AsCr<sub>2</sub> (space group No. 129) by PBE → bulk modulus 140 GPa
Hf<sub>2</sub>Mg<sub>3</sub>Nb<sub>2</sub>S<sub>8</sub> (space group No. 8) by r2SCAN, on the structure from r2SCAN → ion-clamped dielectric constant from the r2SCAN meta-GGA 12.27
Br<sub>8</sub>P<sub>2</sub>S<sub>2</sub> (space group No. 2) by r2SCAN+D4 → average volume per atom 33.1 Å3/atom
AsFeMn<sub>2</sub>O<sub>8</sub> (space group No. 65) by r2SCAN+U → calculated smallest valence-to-conduction band separation at the same k-point 0.98 eV
Br<sub>6</sub>Fr<sub>2</sub>KSc (space group No. 225) by r2SCAN+rVV10 → formation energy -2.03 eV/atom
HgSnYb (space group No. 186) by HSE06 → calculated VBM–CBM gap 0.00 eV
O<sub>6</sub>PbTa<sub>2</sub> (space group No. 162) by HSE06 → calculated smallest valence-to-conduction band separation at the same k-point 4.42 eV
NiTa<sub>7</sub> (space group No. 200) by PBE → average volume per atom 17.6 Å3/atom